Simulation summary

| crystal | symmetry | theory | magnetic moment per atom [μ_B/atom] |
|---|---|---|---|
| La2CoSnO6 | C2/m | r²SCAN+U | 0.00 |
| ordered FeAs0.5P0.5 | Pmc2_1 | r²SCAN | 0.00 |
| TlMgMnCl6 | P-3 | r²SCAN+U+rVV10 | 0.00 |
| Hf2CoCu | P4/mmm | r²SCAN | 0.11 |
| CH8CuN2O5P2 | C2/c | r²SCAN+rVV10 | 0.05 |
| Ba2PuTaO6 | C2/m | r²SCAN | 0.00 |
| RuBr3Cl | Cmcm | r²SCAN+rVV10 | 0.00 |
| Ti6RuTe2 | P-62m | r²SCAN | 0.00 |
| LaYSi | P4/nmm | r²SCAN | 0.56 |
| C8H12Cl4FeN6 | P-1 | r²SCAN+rVV10 | 0.00 |
| NaRu2(P2O7)2 | P-1 | r²SCAN | 0.14 |
| CuFeBr4 | C222_1 | r²SCAN+U+rVV10 | 0.00 |